{"compound": "hexagonal Ti7NbS8", "space_group": "No. 187", "method": "MVS", "density of states within about 0.4 eV of the Fermi level [states/eV per atom]": 0.381}
{"compound": "tetragonal Ca2MnMoO6", "space_group": "No. 87", "method": "MS0", "remark": "doubtful", "calculated band gap [eV]": 0.00}